Computed values

Task: estimate the AM05 result for CuTlO2 (R-3m).
Answer: mean atomic volume 15.4 Å3/atom

Q: What does HSE06 give for InGa<sub>2</sub>Al<sub>2</sub>P<sub>5</sub> (I-4m2, tetragonal)?
A: The computed lowest direct band-gap energy E<sub>dir</sub> is 2.120 eV.

Task: estimate the r2SCAN result for Mg<sub>2</sub>Cd<sub>2</sub>Se<sub>3</sub>S (Pmm2, orthorhombic).
Answer: low-frequency dielectric constant 31.3

Q: What does HSE06 give for Mg<sub>2</sub>TiAl (P4/mmm, tetragonal)?
A: The density of states within about 0.2 eV of the Fermi energy is 0.422 states/eV per atom, the mean Fermi velocity ⟨v<sub>F</sub>⟩ is 4.956 10⁵ m/s, the Voigt–Reuss–Hill shear modulus is 47.87 GPa, the E<sub>Hill</sub> is 118.1 GPa, the elastic stiffness c11 is 108.0 GPa and the elastic stiffness c12 is 74.73 GPa.

Q: What does PET-MAD-S 1.6+D3(BJ) (machine-learned potential) give for InGaTe<sub>3</sub> (Cmc2<sub>1</sub>, orthorhombic) (+4.5% uniaxial deformation along [100]) (remark: without LO-TO splitting)?
A: The highest Γ-point phonon frequency is 230 1/cm.

Q: What does r2SCAN give for HfNbIn (I4mm, tetragonal)?
A: The heat of formation is -0.09 eV atom⁻¹.

Q: What does HSE06 give for Ga<sub>3</sub>NAs<sub>2</sub> (P3m1, trigonal) (biaxially strained by +1.2% in the (10-10) plane)?
A: The computed energy gap is 0.00 eV.

Q: What does r²SCAN+SOC give for Sc4As3Te (Cmmm)?
A: The density of states within about 0.4 eV of the Fermi energy is 0.298 states/eV per atom.

Task: estimate the LDA result for Pt<sub>4</sub>Cu<sub>3</sub> (R3, rhombohedral).
Answer: density of states within about 0.2 eV of the Fermi energy 0.816 states/eV per atom

Task: estimate the PET-OMAD-S (machine-learned potential) result for SrCu2O4 (Pmna) (remark: without LO-TO splitting).
Answer: highest Γ-point phonon frequency 686 1/cm

Task: estimate the LDA result for TiCoSi (P-62m) (+2.4% uniaxial strain along [11-20]).
Answer: mean atomic volume 12.4 Å3/atom

Q: What does B3LYP+SOC give for RbAlPH (P6<sub>3</sub>mc, hexagonal) (biaxially strained by -1.5% in the (0001) plane)?
A: The computed lowest direct band-gap energy E<sub>dir</sub> is 3.655 eV, the E(ε) − E(0) is 3.494 meV/atom and the mean biaxial stress (tension positive) is -1.698 GPa.

Q: What does rVV10 give for VN<sub>2</sub>F<sub>4</sub> (P-1, triclinic)?
A: The wavenumber of the lowest-lying optical phonon at the Brillouin zone centre (negative if imaginary) is 29.03 1/cm.

Q: What does r2SCAN give for NaZnAsO<sub>4</sub> (I-4, tetragonal) (+2% [100] uniaxial strain, lateral dimensions fixed)?
A: The wavenumber of the lowest-lying optical phonon at the Brillouin zone centre (negative if imaginary) is 102.9 1/cm, the orientationally averaged electronic relative permittivity ε<sub>r</sub>,∞ is 2.734 and the isotropically averaged refractive index n(λ → ∞) is 1.653.

Task: estimate the rVV10 result for ZrOHI (R-3m, rhombohedral).
Answer: hole effective mass (harmonic mean over directions) 0.547 m_e, Voigt–Reuss–Hill shear modulus 25.87 GPa, E<sub>Hill</sub> 66.80 GPa, elastic stiffness c11 155.4 GPa and elastic stiffness c12 50.34 GPa

Task: estimate the SevenNet-0 (machine-learned potential) result for KNaAl2Si2 (P4mm).
Answer: Voigt–Reuss–Hill shear modulus 12.98 GPa, E<sub>Hill</sub> 32.52 GPa, elastic stiffness c11 55.27 GPa, elastic stiffness c12 16.58 GPa, elastic stiffness c13 14.70 GPa and elastic stiffness c33 20.18 GPa